crystal; symmetry; theory; result
monoclinic MgZr4O9; No. 12; r2SCAN meta-GGA; "first-neighbor distance r(Mg–O) 1.88 Å; first-neighbor distance r(Zr–O) 2.02 Å"
MnSbO; P4/nmm; r²SCAN+rVV10; "first-neighbor distance r(Mn–O) 2.02 Å; first-neighbor distance r(Mn–Sb) 2.84 Å"
trigonal Li2CeP2; No. 164; r2SCAN meta-GGA; "first-neighbor distance r(Li–P) 2.59 Å; first-neighbor distance r(Ce–P) 2.85 Å"
monoclinic Ti3O3N2; No. 8; r2SCAN meta-GGA; "first-neighbor distance r(Ti–O) 1.82 Å; first-neighbor distance r(Ti–N) 1.97 Å"
Sn3Se2S2; C2/m; r²SCAN+rVV10; "first-neighbor distance r(Sn–S) 2.62 Å; first-neighbor distance r(Sn–Se) 2.65 Å"
Cu2(OH)3Cl; P21/m; r²SCAN+rVV10; "first-neighbor distance r(O–H) 0.97 Å; first-neighbor distance r(Cu–O) 1.91 Å; first-neighbor distance r(H–Cl) 2.24 Å"
hexagonal Li2CuAs; No. 194; r2SCAN meta-GGA; "first-neighbor distance r(Cu–As) 2.40 Å; dNN(Li–Li) 2.60 Å"
tetragonal BiOBr; P4/nmm; r²SCAN+rVV10; "first-neighbor distance r(Bi–O) 2.32 Å; first-neighbor distance r(Bi–Br) 3.18 Å"
orthorhombic Zn2InPN4; No. 31; r2SCAN meta-GGA; "first-neighbor distance r(P–N) 1.65 Å; first-neighbor distance r(Zn–N) 2.02 Å; first-neighbor distance r(In–N) 2.14 Å"
triclinic Li3BP2O8; No. 2; r2SCAN meta-GGA; "first-neighbor distance r(B–O) 1.45 Å; first-neighbor distance r(P–O) 1.50 Å; first-neighbor distance r(Li–O) 1.87 Å"
Mg2Mn3O8; C2/m; r²SCAN+U; "first-neighbor distance r(Mn–O) 1.84 Å; first-neighbor distance r(Mg–O) 2.03 Å"
orthorhombic TlPbPSe4; No. 33; r²SCAN+rVV10; "first-neighbor distance r(P–Se) 2.21 Å; first-neighbor distance r(Pb–Se) 2.97 Å; first-neighbor distance r(Tl–Se) 3.22 Å"
NbSbF10; P-1; r²SCAN+rVV10; "first-neighbor distance r(Nb–F) 1.81 Å; first-neighbor distance r(Sb–F) 1.86 Å"
trigonal Cs2LiGaF6; No. 164; r2SCAN meta-GGA; "first-neighbor distance r(Ga–F) 1.90 Å; first-neighbor distance r(Li–F) 2.02 Å; first-neighbor distance r(Cs–F) 3.14 Å"
Bi3NbO7; C2221; r2SCAN meta-GGA; "first-neighbor distance r(Nb–O) 1.91 Å; first-neighbor distance r(Bi–O) 2.23 Å"
LiCrS2; P-3m1; r2SCAN meta-GGA; "first-neighbor distance r(Cr–S) 2.42 Å; first-neighbor distance r(Li–S) 2.61 Å"